First-principles data

Formula, Symmetry, System, Functional, Remark, me* [m_0]
orthorhombic Na₂CuP, "Cmcm, No. 63", -, BLYP+D3, -, 0.26
PbSnHfTiO6, F-43m, -, SCAN, -, 0.27
rhombohedral scandium aluminate, "R32, No. 155", at 8 GPa, revPBE, -, 1.91
monoclinic potassium hexachlorotitanate, "P2₁/c, No. 14", on the lattice of K2SnCl6, DFT-LDA, doubtful, 4.02
rhombohedral ScInAlGaO₆, "R3, No. 146", "-2.25% biaxial strain in the (0001) plane, other dimensions held", GGA-PBEsol, -, 0.36
tetragonal SrAl₂HfO₆, "I4̄2m, No. 121", -, AM05, -, 1.16
monoclinic NiSnP₂O₈, "C2/m, No. 12", -, GGA-PBE, doubtful, 3.67
Ti3GeO8, P3m1, +1% biaxial strain in the (11-20) plane, GFN1-xTB (tight binding), doubtful, 2.29